Computed values

isolated Ru adatom on Co(0001) whose top layer contains Ni at a fraction of 1/4 | transition-state theory on r²SCAN+rVV10 with RPBE's prefactor (remark: not checked against measurements; the added element's arrangement is assumed; only a scale, as the barrier is under 3 kT) | site-to-site jump frequency per path along the easiest direction at 400 °C 1.6e+11 s⁻¹
a single Ru adatom on Mo(110) with Pd in a quarter of its top layer | transition-state theory on RPBE with r²SCAN+rVV10's prefactor (remark: not checked against measurements; the added element's arrangement is assumed) | site-to-site jump frequency per path along the easiest direction at 25 °C 5.3e-09 s⁻¹ | site-to-site jump frequency per path along the easiest direction at 100 °C 7.2e-05 s⁻¹ | site-to-site jump frequency per path along the easiest direction at 250 °C 3.7 s⁻¹ | site-to-site jump frequency per path along the easiest direction at 400 °C 1500 s⁻¹